Computed values

* low-cristobalite SiO2(101) (single-silanol coverage: 4.9 nm⁻²), band of the symmetric Ru-C stretch of CH bonded to two C and Ru (one mode per cell) at the reacting site before the step O-Ru(C5H5)* + HCOOH → O-Ru(O2CH)* + CpH (earlier: RuCp2 binds at O-H and loses Cp as CpH), 1.6 nm² cell: rev-vdW-DF2 (remark: such values missed their lab check in r2SCAN+rVV10; less sure, as it couples to atoms that were held) harmonic wavenumber 421 cm-1
* CO adsorbed on Si-terminated NbSi2(10-12) precovered with 13.7 Si per nm², 1.53 nm² cell: rev-vdW-DF2 (remark: this method missed its lab check on clean surfaces; the surface itself rearranges; the layer has a lower arrangement that the search missed) adsorption energy (negative if bound) -1.16 eV, change in adsorption energy from the clean surface (positive if weaker) 0.26 eV
* a-In–Ga–Zn–O with cation ratio In:Ga:Zn = 2:3:1, Ga atom (with a share of the trapped electrons; neighbours O at 1.87, 1.87 and 1.88 Å; nearest metal Ga at 2.44 Å; 1.56 Å from the defect) at an O vacancy (charge 0; the missing O was bonded to 2 Ga and 1 Zn; nearest metals Ga at 1.6 Å, Ga at 1.7 Å, Zn at 2.7 Å, Ga at 3.4 Å and Zn at 3.5 Å): HSE06 on r2SCAN geometries (remark: such values missed their lab check; a learned potential made the glass) quadrupole coupling C_Q of ⁷¹Ga -20.1 MHz, field-gradient asymmetry η 0.56
* single sodium atom on the ruthenium (0001) surface covered by a full monolayer of hydrogen at fcc hollow sites: rev-vdW-DF2 (remark: the same calculation in r2SCAN+rVV10 missed its lab check on metal adatoms) adsorption energy from the free atom (negative if bound) -2.033 eV
* trinickel aluminide [Pm-3m, cubic], randomly distributed Al vacancies, 2.9 per 100 lattice sites, or 12% of the Al sites, begun with parallel moments: r2SCAN on PBEsol geometries (remark: any ferromagnetism of this host is weak, and may not be real; this functional tends to overestimate metals' moments) density of states at the Fermi level 0.53 states/(eV atom)
* ZrSe2/MgBr2 heterostructure (ZrSe2 bottom, MgBr2 top), layers parallel, midway between AbC AbC and AbC BcA stacking, sites lettered from the bottom, anions in capitals, strained to a common lattice: LDA (remark: not checked against measurements) energy relative to AbC AbC stacking 19.84 meV per unit cell, interlayer spacing between the facing atomic planes 3.177 Å, electrostatic potential step (vacuum above minus below) 145.8 mV
* ZrSSe/SnS2 van der Waals bilayer in AbC BcA stacking, upper ZrSSe layer with S facing SnS2, Se facing vacuum and Zr in between, sites lettered from the bottom, anions in capitals, strained to a common lattice: rev-vdW-DF2 with spin-orbit coupling (remark: not checked against measurements) calculated band gap 0.29 eV
* Si at the Σ5 (001) twist grain boundary in bcc W, substituting for W on the boundary plane, one solute atom per 1.00 nm²: r²SCAN (remark: this method missed its lab check) segregation energy from a substitutional site in bulk W (negative if bound) -1.63 eV